Calculated properties

Compound, Symmetry, System, Theory, Remark, Result, experiment
CuHg2AlSe4, I-4, in the CuHg2AlS4 lattice, GW (G0W0@HSE06), -, computed lowest direct band-gap energy E_dir 1.203 eV, -
ordered In0.5Al0.5GaO3, Cm, -, DFT-PBEsol, -, mean atomic volume 11.1 Å³/atom, -
Sr2SiF8, C2/m, -, DFT (LDA), without LO-TO splitting, ω_max(Γ) 826 cm⁻¹, -
TiTaRu4Al2, P4/mmm, -, DFT-PBEsol, without LO-TO splitting, ω_max(Γ) 356 cm⁻¹, -
ordered GeS0.5Se0.5, I41/amd, -, DFT-PBEsol, -, ΔH_f -0.25 eV per atom, -
CsSbO2, C2/c, -, hybrid DFT (HSE06), -, computed bandgap energy 3.40 eV, -
MgSnBr6, R-3, +3% equibiaxial strain in (0001), DFT-PBEsol, -, computed lowest direct band-gap energy E_dir 1.134 eV, -
HfZrS4, P2/m, "-2.4% biaxial strain in the (001) plane, other dimensions held", r2SCAN+D3(BJ), -, computed bandgap energy 0.95 eV, -
L12 NbRu3, -, -2.4% equibiaxial strain in (111), hybrid DFT (HSE06), -, density of states within about 0.2 eV of the Fermi energy 0.844 states/eV per atom; average band velocity magnitude at E_F 6.252 10⁵ m/s; strain energy E_s 35.30 meV per atom; avg. in-plane stress (+ = tension) -17.36 GPa, -
Mg2Al3InSe8, R-3m, -, r2SCAN+D3(BJ), doubtful: it includes the strain energy of another functional's geometry, mixing enthalpy with respect to Fd-3m MgAl2Se4 and Fd-3m MgIn2Se4 10.46 meV per atom, -
Pb3CdTe4, Pmmm, "+2% biaxial strain in (001), no Poisson relaxation", DFT (r2SCAN), -, lowest q = 0 optical phonon frequency ν_opt (minus sign if imaginary) -57.03 cm⁻¹, -
Zr4BN3, Pm-3m, -, DFT (LDA), without LO-TO splitting, ω_max(Γ) 586 cm⁻¹, -
Li2O, P42/mnm, uniaxially strained by +0.75% along [100], vdW-DF-C09, -, strain energy E_s 0.036 meV per atom; longitudinal stress in uniaxial tension (+) or compression (−) 0.159 GPa, -
Hf3ZrCN2, I4mm, -, MACE-MPA-0 (machine-learned potential), without LO-TO splitting, ω_max(Γ) 563 cm⁻¹, -
pseudobrookite-type Al2TiO5, -, -, DFT (r2SCAN), -, mean atomic volume 10.1 Å³/atom, -
Pb3ZrTi2O9, P4mm, -, r2SCAN+rVV10, doubtful: it relaxed to a cell whose proportions differ from the given one's by over 8%, effective mass of electrons 0.88 m0, -
BiSbS3, P21/m, -, hybrid DFT (HSE06), -, mean atomic volume 26.7 Å³/atom, -
Ti3W5, C2, -, DFT-PBEsol, -, mean atomic volume 15.6 Å³/atom, -
Rb4AlGa3Si2Ge2, Imm2, +2.4% uniaxial strain along [001], PET-MAD-S 1.6+D3(BJ) (machine-learned potential), -, strain energy E_s 4.957 meV per atom; longitudinal stress in uniaxial tension (+) or compression (−) 2.219 GPa, -
Ti2ZrNi, P4/mmm, -, hybrid DFT (HSE06), -, computed bandgap energy 0.00 eV, -
ordered Mg0.25Cd0.75S0.75Se0.25, P3m1, -, r2SCAN+D4, -, computed bandgap energy 1.54 eV, -
chalcopyrite ZnGeAs2, -, uniaxially strained by -2% along [100], DD-r2SCANH, -, computed bandgap energy 0.92 eV, "unstrained ZnGeAs2 (chalcopyrite, I-42d): band gap = 1.15 eV (at Γ)"
Sc4FeRu3In4, Imm2, -, DFT (r2SCAN), "doubtful: a missing or small moment may come from starting with too little spin, or none", ΔH_f -0.38 eV per atom, -
Ir4PdAuZn6, I4/mmm, uniaxially strained by +1% along [001], DFT (r2SCAN), without LO-TO splitting, ω_max(Γ) 236 cm⁻¹, -